Computed values

| Formula | Symmetry | System | Theory | Calculated direct band gap [eV] |
|---|---|---|---|---|
| ordered Sr2Zn0.5Cd0.5O3 | C2/m | at 2 GPa | DFT-HSE06 | 2.184 |